- 3C-SiC [F-43m], vacancy of Si next to interstitial H, 3C polytype, charge 0, spin 3/2, about C3v symmetry, nucleus: C with 4 Si at 1.88 to 1.89 Å, 2.91 Å from the atom with the most spin, mean of 6 alike: DD-PBE0 on HSE06 geometries (remark: a state with opposed spins is lower; not HSE06's ground state) isotropic ¹³C hyperfine coupling a 5.73 MHz, axial ¹³C hyperfine coupling b (A∥ = a + 2b) 1.62 MHz, net spin on the atom (in its Voronoi cell) 0.043 electrons